Calculated properties

RbHg2InCl8 (space group No. 2) by r2SCAN+rVV10 => Hg–Cl nearest-neighbor distance 2.36 Å, In–Cl nearest-neighbor distance 2.44 Å, Rb–Cl nearest-neighbor distance 3.18 Å
WB2 (space group No. 166) by r2SCAN => dNN(B–B) 1.81 Å, W–B nearest-neighbor distance 2.25 Å
Zr6AlS2 (space group No. 58) by r2SCAN => Zr–S nearest-neighbor distance 2.64 Å, Zr–Al nearest-neighbor distance 2.78 Å
La2Au2Zn15 (space group No. 166) by r2SCAN => dNN(Zn–Zn) 2.58 Å, Au–Zn nearest-neighbor distance 2.73 Å, La–Au nearest-neighbor distance 3.08 Å
BaCr2P2 (space group No. 139) by r2SCAN => Cr–P nearest-neighbor distance 2.40 Å, Ba–P nearest-neighbor distance 3.40 Å
Ni2PaO6 (space group C2/m) by r2SCAN+U => Ni–O nearest-neighbor distance 1.84 Å, Pa–O nearest-neighbor distance 2.13 Å
Cs3LaI6 (space group No. 84) by r2SCAN+rVV10 => La–I nearest-neighbor distance 3.15 Å, Cs–I nearest-neighbor distance 3.81 Å
Cs2SrThO4 (space group No. 10) by r2SCAN => Th–O nearest-neighbor distance 2.28 Å, Sr–O nearest-neighbor distance 2.56 Å, Cs–O nearest-neighbor distance 3.04 Å
ScTi2Pd2In3 (space group No. 38) by r2SCAN => Sc–Pd nearest-neighbor distance 2.74 Å, Ti–Pd nearest-neighbor distance 2.74 Å, Pd–In nearest-neighbor distance 2.83 Å
AcCoNbO6 (space group No. 5) by r2SCAN+U => Co–O nearest-neighbor distance 1.86 Å, Nb–O nearest-neighbor distance 1.97 Å, Ac–O nearest-neighbor distance 2.53 Å
Ca2IrCu (space group No. 123) by r2SCAN => Ca–Ir nearest-neighbor distance 2.93 Å, Ca–Cu nearest-neighbor distance 3.07 Å
Sc4Pd2AgZn (space group No. 166) by r2SCAN => Sc–Pd nearest-neighbor distance 2.82 Å, Sc–Zn nearest-neighbor distance 2.86 Å, Sc–Ag nearest-neighbor distance 2.90 Å
full-Heusler Co2CrAl by r2SCAN => Co–Al nearest-neighbor distance 2.45 Å, Co–Cr nearest-neighbor distance 2.45 Å
KCrV2O7 (space group No. 13) by r2SCAN+U => V–O nearest-neighbor distance 1.60 Å, Cr–O nearest-neighbor distance 1.95 Å, K–O nearest-neighbor distance 2.79 Å
Sc2IrPdGa4 (space group No. 38) by r2SCAN => Ir–Ga nearest-neighbor distance 2.54 Å, Pd–Ga nearest-neighbor distance 2.54 Å, Sc–Ir nearest-neighbor distance 2.80 Å, Sc–Pd nearest-neighbor distance 2.80 Å
Ac3PN5 (space group I4/mcm) by r2SCAN => P–N nearest-neighbor distance 1.66 Å, Ac–N nearest-neighbor distance 2.61 Å